Calculated properties

Formula	Case	Method	Remark	Highest filled level relative to the polar Pca21 film's (aligned at the anions) [eV]	Lowest empty level relative to the polar Pca21 film's (aligned at the anions) [eV]
tetragonal (P42/nmc) ZrO2	clamped to the polar phase's (011) plane at +1% biaxial strain, in its own lowest orientation	HSE06 on r²SCAN+rVV10 geometries	not checked against measurements	-0.13	0.11
ZrO2 with the monoclinic P21/c structure, Ga acceptors on 6.25% of the cation sublattice, O-site vacancies (1.56%) providing charge compensation	clamped to the polar phase's (001) plane at +1% biaxial strain, in its own lowest orientation, one quasi-random Zr30Ga2O63 cell	HSE06 on r²SCAN+rVV10 geometries	not checked against measurements	0.08	0.26
Sc-doped polar orthorhombic ZrO2 (Pca2₁) with Sc on 12.5% of cation sites and charge-compensating vacancies on 3.12% of O sites	clamped to the polar phase's (001) plane at -2% biaxial strain, in its own lowest orientation, one quasi-random Zr28Sc4O62 cell	HSE06 on r²SCAN+rVV10 geometries	not checked against measurements; the polar phase is strongly distorted	-0.12	-0.20
Nd-doped polar orthorhombic ZrO2 (Pca2₁) with Nd on 6.25% of cation sites and charge-compensating vacancies on 1.56% of O sites	clamped to the polar phase's (001) plane at +2% biaxial strain, in its own lowest orientation, one quasi-random Zr30Nd2O63 cell	HSE06 on r²SCAN+rVV10 geometries	not checked against measurements; 4f levels left out	-0.02	0.06
Ti-substituted Hf0.5Zr0.5O2 (monoclinic, P21/c) with a Ti cation fraction of 12.5%	clamped to the polar phase's (001) plane at +2% biaxial strain, in its own lowest orientation, one quasi-random Hf14Zr14Ti4O64 cell	HSE06 on r²SCAN+rVV10 geometries	not checked against measurements	0.11	0.05
N-doped monoclinic Hf0.5Zr0.5O2 (P21/c) with N on 3.12% of anion sites and charge-compensating vacancies on 1.56% of O sites	clamped to the polar phase's (001) plane at 0% biaxial strain, in its own lowest orientation, one quasi-random Hf16Zr16O61N2 cell	HSE06 on r²SCAN+rVV10 geometries	not checked against measurements	-0.08	0.22
Ba-doped polar orthorhombic HfO2 (Pca2₁) with Ba on 6.25% of cation sites and charge-compensating vacancies on 3.12% of O sites	clamped to the polar phase's (111) plane at -2% biaxial strain, in its own lowest orientation, one quasi-random Hf30Ba2O62 cell	HSE06 on r²SCAN+rVV10 geometries	not checked against measurements	0.00	0.00
P42/nmc-phase Hf0.5Zr0.5O2 whose cation sites are 3.12% Zn and whose O sites are 1.56% vacant, the vacancies compensating the dopant	clamped to the polar phase's (001) plane at 0% biaxial strain, in its own lowest orientation, one quasi-random Zr16Hf15ZnO63 cell	HSE06 on r²SCAN+rVV10 geometries	not checked against measurements	-0.18	0.34